Simulation summary

CH3CH(CH3)OH* dissociation to CH3CH(CH3)O* + H* on F/Rh(111) with 9.9 F atoms/nm², 1.01 nm² cell
functional: harmonic transition-state theory on r2SCAN+rVV10//rev-vdW-DF2
remark: the same calculation in rev-vdW-DF2 missed its lab check on clean surfaces' barriers; the slab's lower magnetic state isn't used; may be too fast, as any rise to the separated fragments isn't counted
log10(kf/s⁻¹) at 200 °C: -4.4
log10(kf/s⁻¹) at 300 °C: -1.1
log10(kf/s⁻¹) at 400 °C: 1.2

reaction Mo(CH2CHCH2)Cp(CO)2* → MoCp(CO)2* + CH2CHCH2* on Mo(110) precovered with 4.6 O per nm², 1.75 nm² cell
functional: harmonic transition-state theory on rev-vdW-DF2
remark: this method missed its lab check on clean surfaces' barriers; may be too fast, as any rise to the separated fragments isn't counted
log10(kf/s⁻¹) at 200 °C: 7.8
log10(kf/s⁻¹) at 300 °C: 8.6
log10(kf/s⁻¹) at 400 °C: 9.2

the reaction AlI3* → AlI2* + I* on Al/Ni-terminated NiAl(110) precovered with 3.7 (Cp) per nm², 1.64 nm² cell
functional: harmonic transition-state theory on RPBE//rev-vdW-DF2
remark: an adsorbed state may be short-lived; it may split as it lands; the barrier may be too high, as the path starts above the reactants' lowest state; the saddle has no imaginary mode on a rigid slab; may be too fast, as any rise to the separated fragments isn't counted
log10(kf/s⁻¹) at 200 °C: -7.4
log10(kf/s⁻¹) at 300 °C: -3.9
log10(kf/s⁻¹) at 400 °C: -1.5

the reaction (CH3)2NNH2* → N(CH3)2* + NH2* on Ru(0001) precovered with 1.3 cod per nm², 1.59 nm² cell, cod: 1,5-cyclooctadiene
functional: harmonic transition-state theory on RPBE//rev-vdW-DF2
remark: may be too fast, as any rise to the separated fragments isn't counted
log10(kf/s⁻¹) at 200 °C: 11.0
log10(kf/s⁻¹) at 300 °C: 11.4
log10(kf/s⁻¹) at 400 °C: 11.7

reaction Ir(MeCp)(cod)* + H* → Ir(cod)* + MeCpH* on Ir(100), MeCpH: 1-methylcyclopentadiene, cod: 1,5-cyclooctadiene
functional: harmonic transition-state theory on r2SCAN+rVV10//rev-vdW-DF2
remark: the same calculation in rev-vdW-DF2 missed its lab check on barriers; the path may rise further; only an estimate, as no saddle converged
log10 k_fwd (s⁻¹ per site, unit coverages) at 200 °C: 11.8
log10 k_fwd (s⁻¹ per site, unit coverages) at 300 °C: 11.8
log10 k_fwd (s⁻¹ per site, unit coverages) at 400 °C: 11.7
log₁₀(k_−1/s⁻¹), reverse step, per site with θ = 1 for each reacting adsorbate, T = 300 °C: -17.2

the reaction CH2CH(CH)O* → CH2CHO* + CH* on Pt(111)
functional: harmonic transition-state theory on r2SCAN+rVV10//rev-vdW-DF2
remark: the same calculation in rev-vdW-DF2 missed its lab check on barriers
log10(kf/s⁻¹) at 200 °C: 8.3
log10(kf/s⁻¹) at 300 °C: 9.3
log10(kf/s⁻¹) at 400 °C: 9.9
log₁₀(k_−1/s⁻¹), reverse step, per site with θ = 1 for each reacting adsorbate, T = 300 °C: -4.1

CH3C(CH2)N(ads) → CH3CN(ads) + CH2(ads) on CoSi2(111) (Si termination, Si precoverage 16.1 nm⁻²), 1.12 nm² cell
functional: harmonic transition-state theory on r2SCAN+rVV10//rev-vdW-DF2
remark: the same calculation in rev-vdW-DF2 missed its lab check on clean surfaces' barriers
log10(kf/s⁻¹) at 200 °C: -7.7
log10(kf/s⁻¹) at 300 °C: -4.1
log10(kf/s⁻¹) at 400 °C: -1.5
log₁₀(k_−1/s⁻¹), reverse step, per site with θ = 1 for each reacting adsorbate, T = 300 °C: 7.6

elementary step CCOH* → CCO* + H* on the Al/Cu-terminated η2-CuAl(001) surface, with cell axes ordered b < c < a
functional: harmonic transition-state theory on rev-vdW-DF2
remark: this method missed its lab check on barriers
log10(kf/s⁻¹) at 200 °C: 7.7
log10(kf/s⁻¹) at 300 °C: 8.7
log10(kf/s⁻¹) at 400 °C: 9.3
log₁₀(k_−1/s⁻¹), reverse step, per site with θ = 1 for each reacting adsorbate, T = 300 °C: 1.6

Si2Cl6* → 2 SiCl3* over Ni–Si-terminated NiSi(111) bearing 2.6 PF3 per nm², 1.16 nm² cell
functional: harmonic transition-state theory on optB88-vdW//rev-vdW-DF2
remark: the same calculation in rev-vdW-DF2 missed its lab check on clean surfaces' barriers; only an estimate, as no saddle converged; may be too fast, as any rise to the separated fragments isn't counted; further bonds break past the saddle
log10(kf/s⁻¹) at 200 °C: -2.5
log10(kf/s⁻¹) at 300 °C: 0.0
log10(kf/s⁻¹) at 400 °C: 1.7
log10 γ (reaction probability per gas-phase collision with the surface, no blocking by the layer, 300 °C): -11.5